First-principles data

At the r2SCAN on HSE06 geometries level, the Zn_Al-Zr_Al associate in AlN (charge +1, spin 1/2, about Cs symmetry, nucleus: Al with 4 N at 1.87 to 1.90 Å, 1.9 Å from the atom with the most spin, mean of 2 alike) (remark: the isotropic part lacks core polarization) shows an isotropic ²⁷Al HFCC of -21.4 MHz and an axial part b of the aluminum-27 hyperfine interaction (A∥ = A_iso + 2b) of 0.68 MHz.
At the PBEsol on HSE06 geometries level, Hf on Al's site next to a vacancy of O in theta-Al2O3 (C2/m) (charge 0, spin 1/2, on the Al site with 6 O at a mean 1.93 Å and the O site with 3 Al at a mean 1.79 Å, about Cs symmetry, nucleus: Al with 4 O at 1.74 to 1.80 Å, 5.07 Å from the atom with the most spin, mean of 2 alike) (remark: the isotropic part lacks core polarization) shows an isotropic ²⁷Al HFCC of 16.4 MHz and an axial part b of the aluminum-27 hyperfine interaction (A∥ = A_iso + 2b) of 1.08 MHz.